Calculated properties

| Compound | Space group | Theory | Theoretical excess of the least direct gap over the band gap by G0W0, before the exciton [eV] |
|---|---|---|---|
| zinc telluride | - | G0W0 from r²SCAN | 0.00 |
| cesium barium iodide (Cs4BaI6) | R-3c, #167 | G0W0 from r²SCAN | 0.00 |
| orthorhombic lanthanum scandium oxide | - | G0W0 from r²SCAN | 0.00 |
| aluminum orthotantalate | C2/m, #12 | G0W0 from r²SCAN | 0.31 |
| strontium aluminum tantalum oxide (SrAlTaO5) | C2/c, #15 | G0W0 from r²SCAN | 0.14 |
| barium palladium hydride (Ba2PdH4) | Pnma, #62 | G0W0 from r²SCAN | 0.08 |
| caesium hexachlorogermanate | Fm-3m, #225 | G0W0 from r²SCAN | 0.00 |
| Be2SeTe | I-42d, #122 | G0W0 from r²SCAN | 0.00 |
| Al2GeMgN4 | I-42m, #121 | G0W0 from r²SCAN | 0.00 |
| orthorhombic barium metasilicate | - | G0W0 from r²SCAN | 0.10 |
| barium strontium zirconium oxide (BaSrZr2O6) | P4/mmm, #123 | G0W0 from r²SCAN | 0.35 |
| strontium zirconium oxide (Sr4Zr3O10) | Pbca, #61 | G0W0 from r²SCAN | 0.06 |
| disodium trititanate | P21/m, #11 | G0W0 from r²SCAN | 0.04 |
| AlNbO4 | Pbcn | G0W0 from r²SCAN | 0.20 |
| alpha-dimagnesium tricarbide | - | G0W0 from r²SCAN | 1.08 |
| C40 chromium disilicide | - | G0W0 from r²SCAN | 0.22 |